DFT results

We ran r2SCAN on tetragonal Fe1 In5 Ru4 (P4/mmm, no. 123) (under an applied pressure of 7.5 GPa) and found that its density of electronic states g(E) within roughly 0.2 eV on either side of the Fermi level is 0.851 states/eV per atom, its spin polarization P close to the Fermi level is -25.16 % and its largest local spin magnetic moment μ$_{spin}$ is 2.428 Bohr magnetons.
When tetragonal Ge2 Ir2 U1 (I4/mmm, no. 139) (+1% biaxial strain parallel to (001)) is calculated with HSEsol (remark: not the ground state), the density of electronic states g(E) within roughly 0.2 eV on either side of the Fermi level is 0.294 states/eV per atom, the spin polarization P close to the Fermi level is -2.15 % and the largest local spin magnetic moment μ$_{spin}$ is 2.093 Bohr magnetons.
We ran r2SCAN on trigonal Cu1 In2 Ni2 (P$\bar{3}$m1, no. 164) (lattice parameters set to CuAu$_{2}$In$_{2}$ values) and found that its density of electronic states g(E) within roughly 0.2 eV on either side of the Fermi level is 0.661 states/eV per atom.
We ran HSE06 on LiCuAg3Zn4 (Imm2) and found that its density of electronic states g(E) within roughly 0.2 eV on either side of the Fermi level is 0.230 states/eV per atom.
We ran PBEsol on tetragonal Ga2 Nb1 Ta2 (P4/mbm, no. 127) and found that its density of electronic states g(E) within roughly 0.2 eV on either side of the Fermi level is 0.340 states/eV per atom, its Hill shear modulus is 114.4 GPa, its Young's modulus E in the Hill approximation is 287.0 GPa, its elastic stiffness coefficient c$_{11}$ is 331.8 GPa, its elastic stiffness coefficient c$_{12}$ is 126.9 GPa and its elastic stiffness coefficient c$_{13}$ is 135.2 GPa.
We ran r²SCAN+D3(BJ) on Hf2VS4Se2 (P3m1) (on the lattice of Mo2VS4Se2) and found that its density of electronic states g(E) within roughly 0.2 eV on either side of the Fermi level is 0.117 states/eV per atom, its spin polarization P close to the Fermi level is 29.96 % and its largest local spin magnetic moment μ$_{spin}$ is 1.043 Bohr magnetons.
We ran r2SCAN on tetragonal Cu1 Hf1 Pd1 (I4mm, no. 107) (-1.5% biaxial strain parallel to (110)) and found that its density of electronic states g(E) within roughly 0.2 eV on either side of the Fermi level is 0.353 states/eV per atom, its average electron speed at the Fermi level is 5.407 10⁵ m/s, its strain energy is 8.554 meV atom⁻¹ and its average in-plane stress (tensile positive) is -5.921 GPa.
When tetragonal Bi1 Hg1 Sn1 (I4mm, no. 107) is calculated with PBEsol, the density of electronic states g(E) within roughly 0.2 eV on either side of the Fermi level is 0.465 states/eV per atom.
We ran HISS on hexagonal C1 Mo1 Pb1 Ti1 (P6$_{3}$mc, no. 186) and found that its density of electronic states g(E) within roughly 0.2 eV on either side of the Fermi level is 0.239 states/eV per atom.
When Zr2Ta2C3 (C2/m) is calculated with EV93, the density of electronic states g(E) within roughly 0.2 eV on either side of the Fermi level is 0.306 states/eV per atom.
We ran MS-B86bl on tetragonal Ca3 Ga1 (P4/mmm, no. 123) and found that its density of electronic states g(E) within roughly 0.2 eV on either side of the Fermi level is 0.735 states/eV per atom and its average electron speed at the Fermi level is 4.674 10⁵ m/s.
We ran PBEsol+SOC on trigonal Al4 Fe3 Mn2 (P$\bar{3}$m1, no. 164) (under an applied pressure of 12 GPa) and found that its density of electronic states g(E) within roughly 0.2 eV on either side of the Fermi level is 0.839 states/eV per atom, its largest local spin magnetic moment μ$_{spin}$ is 1.527 Bohr magnetons and its largest absolute orbital contribution to an atom's magnetic moment is 0.039 Bohr magnetons.
We ran revTPSS on tetragonal Cr1 Fe2 Ru1 (P4/mmm, no. 123) (remark: doubtful) and found that its density of electronic states g(E) within roughly 0.2 eV on either side of the Fermi level is 1.032 states/eV per atom, its average electron speed at the Fermi level is 3.388 10⁵ m/s, its spin polarization P close to the Fermi level is -30.13 % and its largest local spin magnetic moment μ$_{spin}$ is 1.860 Bohr magnetons.
We ran HSE06 on rhombohedral Ag2 Ir1 Sc4 Zn1 (R$\bar{3}$m, no. 166) and found that its density of electronic states g(E) within roughly 0.2 eV on either side of the Fermi level is 0.543 states/eV per atom.
When IrSn4 (Ccce) (-3.6% biaxial strain in the (010) plane) is calculated with r2SCAN (remark: doubtful), the density of electronic states g(E) within roughly 0.2 eV on either side of the Fermi level is 0.259 states/eV per atom.
We ran BEEF-vdW on Zr3TiNb2Ge4 (Amm2) (+4.5% shear strain between [001] and [010]) and found that its density of electronic states g(E) within roughly 0.2 eV on either side of the Fermi level is 0.495 states/eV per atom.
When hexagonal Lu1 Te1 (P6$_{3}$/mmc, no. 194) is calculated with BEEF-vdW, the density of electronic states g(E) within roughly 0.2 eV on either side of the Fermi level is 0.395 states/eV per atom.
When monoclinic Al5 Cu4 Rh1 (C2/m, no. 12) (+3% biaxial strain parallel to (010)) is calculated with r2SCAN, the density of electronic states g(E) within roughly 0.2 eV on either side of the Fermi level is 0.276 states/eV per atom, the strain energy is 20.07 meV atom⁻¹ and the average in-plane stress (tensile positive) is 7.098 GPa.
We ran r2SCAN on tetragonal Cu1 Pd3 Pt2 (P4/mmm, no. 123) and found that its density of electronic states g(E) within roughly 0.2 eV on either side of the Fermi level is 1.431 states/eV per atom.
When tetragonal Cu1 Ga4 Ni5 (P4/mmm, no. 123) (-1.6% biaxial strain parallel to (001)) is calculated with SOGGA, the density of electronic states g(E) within roughly 0.2 eV on either side of the Fermi level is 0.472 states/eV per atom and the average in-plane stress (tensile positive) is -1.460 GPa.
When cubic Ge1 Ir1 Mo1 Re1 (F$\bar{4}$3m, no. 216) (lattice parameters set to MoMnIrGe values) is calculated with OFR2, the density of electronic states g(E) within roughly 0.2 eV on either side of the Fermi level is 0.956 states/eV per atom and the average electron speed at the Fermi level is 2.930 10⁵ m/s.
When hexagonal P1 Sc1 (P6$_{3}$/mmc, no. 194) (NiAs-type input structure) is calculated with SOGGA, the density of electronic states g(E) within roughly 0.2 eV on either side of the Fermi level is 0.181 states/eV per atom and the average electron speed at the Fermi level is 5.206 10⁵ m/s.
We ran MS1 on tetragonal Au1 Cu1 Sn1 (I4/mmm, no. 139) (+1.2% axial strain in the [100] direction) and found that its density of electronic states g(E) within roughly 0.2 eV on either side of the Fermi level is 0.289 states/eV per atom.
We ran r2SCAN on hexagonal Cr1 P1 Pd1 (P$\bar{6}$2m, no. 189) (120-degree spin ordering) and found that its density of electronic states g(E) within roughly 0.2 eV on either side of the Fermi level is 0.620 states/eV per atom and its largest local spin magnetic moment μ$_{spin}$ is 3.191 Bohr magnetons.